First-principles data

DFT (r2SCAN) predicts that an O atom (bonded to 2 In and 1 Zn; to 2 In and 2 Zn without the defect; 3.19 Å from the defect) at an O vacancy (charge +2; the missing O was bonded to 1 In, 1 Ga and 1 Zn; nearest metals Ga at 2.2 Å, In at 2.3 Å, Zn at 2.3 Å, Zn at 2.7 Å and Zn at 3.2 Å) in a-InGaZnO4 model prepared by cooling at 3 K/ps (remark: such values missed their lab check; a learned potential made the glass) has a quadrupole coupling C_Q of ¹⁷O of 4.33 MHz and a field-gradient asymmetry η of 0.58.